Task: estimate the r2SCAN result for an In atom (bonded to 5 O; 3.43 Å from the defect) at an O vacancy (charge +2; the missing O was bonded to 2 In and 1 Ga; nearest metals In at 2.4 Å, Ga at 2.5 Å, In at 2.6 Å, Ga at 3.2 Å and In at 3.4 Å) in low-density a-InGaZnO₄ (ρ = 5.24 g/cm³) (remark: such values missed their lab check, which had only other elements; a learned potential made the glass).
Answer: quadrupole coupling C_Q of ¹¹⁵In 187 MHz and field-gradient asymmetry η 0.86